{"compound": "Zn2Hg2SeTe3", "space_group": "Pm", "method": "PBEsol", "mean distance from the Zn site to its 4 nearest neighbours [Å]": 2.627}
{"compound": "Ag2MnGeO4", "space_group": "Pc", "method": "PBE+U", "net magnetic moment [μB per atom]": 0.62}